PBEsol gives the band of the O-H stretch of weakly hydrogen-bonded OH bonded to Si (one mode per cell) at the reacting site after the step O-H* + Ru(EtCp)(dmpd) → O-Ru(dmpd)* + EtCpH (dmpd = 2,4-dimethylpentadienyl) on hydroxylated α-cristobalite SiO2(101) (single silanols, 4.9 OH/nm²) (simulation cell of 1.6 nm²) (remark: not checked against measurements; the product may have lower forms) an absolute IR intensity A per cell (E-field perpendicular to the surface) of 260 km/mol. rev-vdW-DF2 gives the band of the bend of OH bonded to two Hf (the 2nd highest in wavenumber of 3 such; 3 modes per cell) at the reacting site before the step O-H* + MoO2Cl2 → O-MoO2Cl* + HCl on hydroxylated m-HfO2(001) with 7.6 bridging OH/nm² (simulation cell of 1.1 nm²) (remark: not checked against measurements) an absolute IR intensity A per cell (E-field perpendicular to the surface) of 55 km/mol. r2SCAN+rVV10 gives the band of the Hf-N stretch of NH bonded to Hf and N (mixed with the rock of NH2 bonded to Hf and Si; one mode per cell) at the reacting site after the step N-HfCl3* + N2H4 → N-HfCl2(NHNH2)* + HCl (earlier: HfCl4 binds at N-H and loses Cl as HCl) on β-Si3N4(0001) with 6.0 NH2 and 6.0 NH per nm² (1.5 nm² cell) (remark: not checked against measurements; the product may have lower forms; less sure, as it couples to atoms that were held) an absolute IR intensity A per cell (E-field perpendicular to the surface) of 8.5 km/mol. PBEsol predicts that the band of the bend of OH bonded to two Zn (mixed with the bend of OH bonded to Ga; the higher in wavenumber of 2 such; one mode per cell) at the reacting site after the step O-HfCl3* + H2O → O-HfCl2(OH)* + HCl (earlier: HfCl4 binds at O-H and loses Cl as HCl) on OH-terminated amorphous InGaZnO4 (6.9 OH nm⁻²) (simulation cell of 1.2 nm²) (remark: not checked against measurements; one small patch, and a learned potential made the glass; other bonds also changed, which the equation doesn't show; the product may have lower forms; rough, from few k-points) has an absolute IR intensity A per cell (E ∥ surface, both directions summed) of 82 km/mol. r2SCAN+rVV10 gives the band of the rock of SiH2 bonded to two Si (one mode per cell) at the reacting site before the step H* + H* → H2(g) (with one atom from each of two neighbouring top atoms that aren't dimerised (SiH-H and SiH-H); each site atom also has an outer H) on H-covered Si(001)-2×1 (2.4 nm² cell) (remark: not checked against measurements; less sure, as it couples to atoms that were held) an absolute IR intensity A per cell (E-field perpendicular to the surface) of 0.0 km/mol. rev-vdW-DF2 gives the band of the antisymmetric stretch of H bonded to Mo and Si (mixed with the symmetric stretch of H bonded to Mo and Si; 2 modes per cell) at the reacting site after the step SiH3(NiPr2) → SiH3* + NiPr2* on clean Mo(110) (simulation cell of 1.1 nm²) (remark: not checked against measurements; the product may have lower forms) an absolute IR intensity A per cell (E-field perpendicular to the surface) of 0.8 km/mol. PBEsol gives the band of the skeletal bend at N bonded to two Al and two C (mixed with the symmetric Al-N stretch of N bonded to two Al and two C; one mode per cell) at the reacting site before the step SiMe3* → SiMe2* + Me* (earlier: SiMe3(NMe2) dissociates at its bond to NMe2) on clean Al(111) (simulation cell of 1.1 nm²) (remark: not checked against measurements) an absolute IR intensity A per cell (E-field perpendicular to the surface) of 3.5 km/mol. r2SCAN+rVV10 gives the band of the bend of OH bonded to two Al and Mo (one mode per cell) at the reacting site before the step O-H* + (O)2MoF4* → (O)3MoF3* + HF (earlier: MoF6 binds at O-H and loses F as HF, then the grafted group loses F as HF to another O-H) on hydroxyl-covered (0001) face of alpha-Al2O3 with 15.3 bridged OH groups/nm² (simulation cell of 1.4 nm²) (remark: not checked against measurements; less sure, as it couples to atoms that were held) an absolute IR intensity A per cell (E-field perpendicular to the surface) of 7.1 km/mol. r2SCAN+rVV10 predicts that the band of the bend of IrH bonded to 9 Ir (the higher in wavenumber of 2 such; one mode per cell) at the reacting site after the step Pt(MeCp)Me3 → C9H15Pt* + H* (Pt(MeCp)Me3 dissociates at a C-H bond of the ring's methyl) on bare Ir(111) (1.0 nm² cell) (remark: not checked against measurements; the product may have lower forms) has an absolute IR intensity A per cell (E-field perpendicular to the surface) of 0.0 km/mol. PBEsol gives the band of the umbrella of CH3 bonded to Si (3 modes per cell) at the reacting site after the step SiMe3(NMe2) → SiMe3* + NMe2* on bare (110) surface of InAs (simulation cell of 1.6 nm²) (remark: not checked against measurements; the product may have lower forms; rough, from few k-points) an absolute IR intensity A per cell (E ∥ surface, both directions summed) of 110 km/mol. r2SCAN+rVV10 predicts that the band of the symmetric N-C stretch of CH3 bonded to N (one mode per cell) at the reacting site after the step SiMe3(NMe2) → SiMe3* + NMe2* on clean W(110) (simulation cell of 1.1 nm²) (remark: not checked against measurements; the product may have lower forms) has an absolute IR intensity A per cell (E-field perpendicular to the surface) of 6.5 km/mol.